DFT results

With r2SCAN+rVV10, we obtain for a surface Al atom (bonded to H and 3 O; 0.6 Å above the adsorbate-free surface's top heavy atom) beside the adsorbed product of the step H2 → H* + H* (H2 dissociates at a bond to H) on clean α-Al2O3(0001) (coverage 0.73 per nm²) (remark: the product may have lower forms) an Al–H bond length of 1.58 Å, a min. Al-O bond distance of 1.74 Å and a maximum bond distance r_max(Al–O) of 1.90 Å.
Calculations on migration of the Li interstitial in Ti3SiC2 (titanium carbosilicide) (P63/mmc) with PBEsol on r2SCAN geometries (remark: not checked against measurements) yield an Em in the (001) plane of 0.35 eV, an upper-bound activation energy for migration in three dimensions of 4.24 eV and a solution energy at the highest saddle point, relative to bulk Li of 1.67 eV.